First-principles data

Task: estimate the LAK result for a neutral Pd vacancy defect (site 1 of 4) in ZrPd9Sb2 in #123 (24 atoms per supercell, pure elements as reference) (remark: doubtful: it includes the strain energy of another functional's geometry).
Answer: formation energy E_f 1.48 eV

Q: What does r2SCAN give for neutral H at an interstitial site in MgHf4N5 in #87 (30 atoms per supercell, pure elements as reference)?
A: The formation energy E_f is 1.59 eV.

Q: What does GAM give for a neutral Cs vacancy defect (11-fold site) in Cs3CdBr5 in #140 (36 atoms per supercell, pure elements as reference)?
A: The formation energy E_f is 4.18 eV.

Q: What does r²SCAN+rVV10 give for a neutral vanadium vacancy defect (site 1 of 5) in V11Fe in #12 (24-atom cell, Fe-rich growth conditions)?
A: The formation energy E_f is 2.53 eV.

Task: estimate the PET-OMat-S (machine-learned potential) result for a neutral Mn vacancy defect (site 1 of 3) in Mn3Fe6CoPt2 in #25 (48 atoms per supercell, pure elements as reference).
Answer: formation energy E_f 1.72 eV

Task: estimate the r2SCAN result for a neutral Ca vacancy defect (12-fold site) in Ca3Cu2Mn2As4 in #164 (33 atoms per supercell, pure elements as reference).
Answer: formation energy E_f 3.79 eV

Task: estimate the r²SCAN+rVV10 result for neutral K on the Rb site (site 1 of 3) in Rb3KAg2P2 in #6 (32 atoms per supercell, pure elements as reference).
Answer: formation energy E_f -0.02 eV

Task: estimate the r2SCAN result for neutral S on the Mo site (next to 5 S and 1 Se) in TiMo3S7Se in #6 (24 atoms per supercell, pure elements as reference) (remark: doubtful: it includes the strain energy of another functional's geometry).
Answer: formation energy E_f 5.96 eV

Q: What does PBEsol give for neutral S on the Te site (site 1 of 3) in Cd6STe5 in #21 (24 atoms per supercell, pure elements as reference) (remark: doubtful: it relaxed to a cell whose proportions differ from the given one's by over 8%)?
A: The formation energy E_f is -0.26 eV.

Q: What does r²SCAN+D3(BJ) give for a neutral Hf vacancy defect (next to 3 Se and 3 Te) in a sheet of HfSeTe (27 atoms per supercell, pure elements as reference)?
A: The formation energy E_f is 5.68 eV.

Q: What does HSE06 give for neutral O at an interstitial site in CaAg2Cu9 in #12 (36 atoms per supercell, pure elements as reference) (remark: doubtful: it includes the strain energy of another functional's geometry)?
A: The formation energy E_f is -0.63 eV.

Task: estimate the PET-OMat-S (machine-learned potential) result for a neutral Sr vacancy defect (site 1 of 2) in Sr5Cu2O8 in #139 (45 atoms per supercell, pure elements as reference).
Answer: formation energy E_f 5.42 eV

Task: estimate the OFR2 result for a neutral P vacancy defect (next to 2 Al and 2 In) in In2Al2N3P in #6 (32 atoms per supercell, pure elements as reference) (remark: doubtful: it includes the strain energy of another functional's geometry).
Answer: formation energy E_f 0.93 eV

Q: What does r2SCAN give for a neutral Ar interstitial in rock-salt PbSe in Fm-3m (32-atom cell, Pb-rich) (remark: doubtful)?
A: The formation energy E_f is 2.95 eV.

Q: What does r²SCAN+D3(BJ)-ATM+SOC give for neutral N at an interstitial site in Y4AsTe3 in #65 (32 atoms per supercell, pure elements as reference) (remark: doubtful: it includes the strain energy of another functional's geometry)?
A: The formation energy E_f is -1.44 eV.

Q: What does PBEsol give for a neutral vanadium vacancy defect (next to 4 V and 4 W) in V3W in #225 (32-atom cell, W-rich growth conditions)?
A: The formation energy E_f is 3.08 eV.

Q: What does LDA give for a neutral Hf vacancy defect (site 4 of 4) in Hf4S5Te3 in #6 (24 atoms per supercell, pure elements as reference) (remark: doubtful: it includes the strain energy of another functional's geometry)?
A: The formation energy E_f is 5.14 eV.

Task: estimate the HSE06 result for neutral H at an interstitial site in VW7 in #123 (32-atom cell, V-rich growth conditions) (remark: doubtful: it includes the strain energy of another functional's geometry).
Answer: formation energy E_f 0.43 eV

Task: estimate the PBEsol result for neutral H at an interstitial site in Y5Ge3 in #69 (32-atom cell, Y-rich growth conditions).
Answer: formation energy E_f -1.25 eV

Q: What does MACE-MPA-0 (machine-learned potential) give for a neutral Si-on-Ge antisite in Sn2GeSi in Ama2 (32-atom cell, from the pure elements)?
A: The formation energy E_f is 0.16 eV.

Task: estimate the MACE-MPA-0 (machine-learned potential) result for a neutral Zn vacancy (site 2 of 2) in Sr2AuZn3 in Fmmm (36-atom cell, from the pure elements).
Answer: formation energy E_f 0.71 eV

Q: What does SOGGA give for neutral O at an interstitial site in Ag2Sn3GeTe6 in #2 (36 atoms per supercell, pure elements as reference) (remark: doubtful: it includes the strain energy of another functional's geometry)?
A: The formation energy E_f is -1.00 eV.

Task: estimate the AM05 result for a neutral Sc vacancy defect (14-fold site) in Sc3Ru4Si in #123 (32 atoms per supercell, pure elements as reference) (remark: doubtful: it includes the strain energy of another functional's geometry).
Answer: formation energy E_f 4.91 eV

Task: estimate the HSE06 result for neutral Pt on the Ru site in HfRuPtSi2 in #119 (45 atoms per supercell, pure elements as reference) (remark: doubtful: it includes the strain energy of another functional's geometry).
Answer: formation energy E_f 0.36 eV

Q: What does r²SCAN-L give for a neutral Ba-on-Na antisite (6-fold site) in Na16Ba6N in Im-3m (46-atom cell, from the pure elements) (remark: doubtful: it includes the strain energy of another functional's geometry)?
A: The formation energy E_f is 0.37 eV.

Q: What does r2SCAN give for a neutral native K interstitial in KAgC2 in #123 (32 atoms per supercell, pure elements as reference)?
A: The formation energy E_f is -0.08 eV.

Q: What does PET-OMat-S (machine-learned potential) give for a neutral Ta vacancy defect in Ta2PdSe6 in #12 (27 atoms per supercell, pure elements as reference) (remark: doubtful: it includes the strain energy of another functional's geometry)?
A: The formation energy E_f is 4.85 eV.

Task: estimate the LDA result for neutral Cu at an interstitial site in Zn3Se2Te in #156 (24 atoms per supercell, pure elements as reference) (remark: doubtful: it includes the strain energy of another functional's geometry).
Answer: formation energy E_f 2.00 eV

Task: estimate the r2SCAN result for a neutral N vacancy in HfZr2N in Cmc21 (32-atom cell, from the pure elements).
Answer: formation energy E_f 4.17 eV

Q: What does vdW-DF2 give for a neutral native Cu interstitial in RuPt2CuAl2 in #115 (24 atoms per supercell, pure elements as reference) (remark: doubtful: it includes the strain energy of another functional's geometry)?
A: The formation energy E_f is 0.02 eV.

Q: What does LDA give for a neutral Sn vacancy defect (site 2 of 2) in SnSiGe2 in #21 (24 atoms per supercell, pure elements as reference)?
A: The formation energy E_f is 2.60 eV.

Task: estimate the r²SCAN+rVV10 result for a neutral O vacancy defect (next to 2 Al and 1 Te) in CoAl2TeO8 in #65 (24 atoms per supercell, pure elements as reference).
Answer: formation energy E_f 4.28 eV